Within DFT (LDA), TiAu2 (P4/nmm) is found to have a mean density of states in a window of roughly ±0.2 eV centred on EF of 0.453 states/eV per atom.

Au3AgCu2 (P4/mmm) (on the lattice of Pd3AgCu2) was studied in DFT-HSE06, where its mean density of states in a window of roughly ±0.2 eV centred on EF equals 0.231 states/eV per atom.

intermetallic FeCo₄Mn (P6/mmm, #191) (uniaxial strain ε = +2.4% along [0001]) was studied in OFR2 (remark: doubtful), where its mean density of states in a window of roughly ±0.2 eV centred on EF equals 0.858 states/eV per atom, its spin polarization near the Fermi level equals -46.29 % and its max. atomic spin moment ms equals 3.300 μ_B.

intermetallic ZrAgGa₂ (P4/mmm, #123) (-1.5% biaxial strain parallel to (001)) was studied in MS2, where its mean density of states in a window of roughly ±0.2 eV centred on EF equals 0.350 states/eV per atom and its mean carrier speed at the Fermi energy equals 6.455 10⁵ m/s.

intermetallic MoAgZn₂ (P4/mmm, #123) was studied in mBEEF, where its mean density of states in a window of roughly ±0.2 eV centred on EF equals 0.317 states/eV per atom and its mean carrier speed at the Fermi energy equals 7.437 10⁵ m/s.

strontium gallium germanide (Sr₂GaGe) (Amm2, #38) was studied in PBEsol+SOC, where its mean density of states in a window of roughly ±0.2 eV centred on EF equals 0.429 states/eV per atom and its mean carrier speed at the Fermi energy equals 3.271 10⁵ m/s.

Within rSCAN, intermetallic ZnCu₃ (Fm3̄m, #225) is found to have a mean density of states in a window of roughly ±0.2 eV centred on EF of 0.278 states/eV per atom and a mean carrier speed at the Fermi energy of 12.25 10⁵ m/s.

W3Ta (Pm-3n) was studied in MS-B86bl (remark: doubtful), where its mean density of states in a window of roughly ±0.2 eV centred on EF equals 0.660 states/eV per atom.

Within SCAN+rVV10, anti-ThCr2Si2-type Gd₂BiO₂ (-2% biaxial strain parallel to (001)) is found to have a mean density of states in a window of roughly ±0.2 eV centred on EF of 0.115 states/eV per atom, a spin polarization near the Fermi level of -3.05 % and a max. atomic spin moment ms of 6.838 μ_B.

intermetallic Zr₅Ir (Cmmm, #65) (cell parameters taken from Nb₅Ir) was studied in DFT-PBEsol, where its mean density of states in a window of roughly ±0.2 eV centred on EF equals 1.124 states/eV per atom.

tricopper silicide (Cu₃Si) (P4/mmm, #123) (cell parameters taken from Ru₃Si) was studied in DFT-HSE06, where its mean density of states in a window of roughly ±0.2 eV centred on EF equals 0.240 states/eV per atom and its mean carrier speed at the Fermi energy equals 9.185 10⁵ m/s.

Ta2MoSe4Te2 (P3m1) (-2.4% uniaxial strain along [11-20]) was studied in MS1, where its mean density of states in a window of roughly ±0.2 eV centred on EF equals 0.643 states/eV per atom.

Within DFT-HSE06, intermetallic YNi₂Cu₄ (I4/mmm, #139) is found to have a mean density of states in a window of roughly ±0.2 eV centred on EF of 0.338 states/eV per atom.

lanthanum rhodium silicide (LaRhSi) (P4/nmm, #129) was studied in SCAN, where its mean density of states in a window of roughly ±0.2 eV centred on EF equals 0.238 states/eV per atom.

intermetallic Pd₅Al (C2/m, #12) (cell parameters taken from Pd₅Sn) was studied in optB86b-vdW, where its mean density of states in a window of roughly ±0.2 eV centred on EF equals 0.894 states/eV per atom.

PtTiCuAl3 (Pmm2) was studied in DFT-r2SCAN, where its mean density of states in a window of roughly ±0.2 eV centred on EF equals 0.458 states/eV per atom, its Drude plasma energy ħω_p averaged over directions equals 3.635 eV and its product of resistivity and electron mean free path, averaged over directions equals 16.88 10⁻¹⁶ Ω m².

intermetallic Ti₂Mo (Fmmm, #69) was studied in r²SCAN+SOC, where its mean density of states in a window of roughly ±0.2 eV centred on EF equals 1.308 states/eV per atom and its mean carrier speed at the Fermi energy equals 2.714 10⁵ m/s.

Within SCAN+rVV10, epsilon-FeSi-type nickel monosilicide is found to have a mean density of states in a window of roughly ±0.2 eV centred on EF of 0.308 states/eV per atom.

Ga3AlP3N (Pmm2) was studied in DFT (LDA), where its mean density of states in a window of roughly ±0.2 eV centred on EF equals 0.015 states/eV per atom.

intermetallic NbIn₃ (I4/mmm, #139) was studied in DFT-HSE06, where its mean density of states in a window of roughly ±0.2 eV centred on EF equals 0.108 states/eV per atom, its Hill shear modulus equals 63.89 GPa, its aggregate Young's modulus Y (VRH) equals 159.3 GPa, its single-crystal elastic constant C11 equals 181.2 GPa, its single-crystal elastic constant C12 equals 91.33 GPa and its single-crystal elastic constant C13 equals 49.73 GPa.

CuAu₂AsTe₄ (I4̄2m, #121) was studied in DFT-HSE06, where its mean density of states in a window of roughly ±0.2 eV centred on EF equals 0.241 states/eV per atom.

Hf2Nb2Zn (I4/mmm) was studied in DFT-HSE06, where its mean density of states in a window of roughly ±0.2 eV centred on EF equals 0.877 states/eV per atom.

Within DFT-HSE06, LaYCu2 (Fm-3m) is found to have a mean density of states in a window of roughly ±0.2 eV centred on EF of 0.570 states/eV per atom.

Within MS-B86bl, intermetallic WRuCoPt (Pmmm, #47) is found to have a mean density of states in a window of roughly ±0.2 eV centred on EF of 0.519 states/eV per atom, a mean carrier speed at the Fermi energy of 4.106 10⁵ m/s, a spin polarization near the Fermi level of 12.93 % and a max. atomic spin moment ms of 1.203 μ_B.